Computed values

When a C atom (in a molecule with no bond to the surface; bonded to 2 H and 2 C; one of 2 alike) of intact adsorbed BuOH on amorphous SiO₂ surface at a coverage of 4.1 OH per nm² (at a coverage of 0.69/nm²) is calculated with r2SCAN on r2SCAN+rVV10 geometries (remark: one small patch, and a learned potential made the glass; the surface is metastable, as it has a lower form), the ground-state partial charge on C from Bader analysis is 0.11 e, the QTAIM charge of C in the presence of the core hole, including the hole's charge is -1.05 e, the Bader electrons gained by the adsorbate upon core-hole creation (overestimates the charge transfer) is 0.06 and the initial-state C 1s CLS range over like atoms (max − min) is 0.34 eV.